Relaxed structures from a DFT study of the gas-phase silylation InF3 + Si2Cl6 → In(SiCl3)F2 + SiCl3F

They can include metastable forms and fragments. Learned potentials proposed many of the starting structures.

A free molecule (3 Cl, 2 F, 1 In and 1 Si atoms, singlet), relaxed in ωB97X-D3(BJ):
7
pbc="F F F"
In -0.744 0.689 -0.958
Cl 0.802 0.603 2.421
Si 0.609 -0.539 0.757
Cl 2.446 -0.979 0.028
Cl -0.358 -2.259 1.23
F -0.369 0.819 -2.857
F -2.386 1.666 -0.622

The products' complex (6 Cl, 3 F, 1 In and 2 Si atoms, singlet), relaxed in ωB97X-D3(BJ):
12
pbc="F F F"
In 0.455 1.551 -0.235
F 0.186 3.196 0.761
F -1.27 0.246 0.911
F -0.894 1.498 -1.648
Cl -2.658 -2.21 1.559
Si -2.135 -0.884 0.147
Cl -0.911 -1.731 -1.198
Cl -3.731 -0.024 -0.679
Si 2.351 -0.063 0.027
Cl 2.745 -1.028 -1.717
Cl 4.038 0.886 0.638
Cl 1.824 -1.436 1.434

The reactants' complex (6 Cl, 3 F, 1 In and 2 Si atoms, singlet), relaxed in ωB97X-D3(BJ):
12
pbc="F F F"
In -2.132 0.061 -1.12
F -1.065 1.147 0.13
F -1.859 0.106 -3.028
F -3.885 -0.394 -0.448
Cl -0.573 -0.315 2.755
Si 0.522 -0.857 1.161
Cl 1.804 -2.32 1.734
Cl -0.728 -1.916 -0.195
Si 1.673 0.806 0.008
Cl 1.111 0.791 -1.942
Cl 3.634 0.274 0.071
Cl 1.499 2.616 0.873
